DFT (PBEsol) predicts that Ru2AlGe (space group P4/mmm, no. 123) (remark: doubtful: the cell and its end members may not have kept one structure) has a mixing energy relative to RuAl and RuGe in the Pm-3m structure of -37.50 meV/atom.